Calculated properties

Formula, Symmetry, Case, Functional, Ionization energy [eV]
(112̄0) S₂SeZn₃ surface, P3m1, 7.7 Å film, r2SCAN meta-GGA, 6.20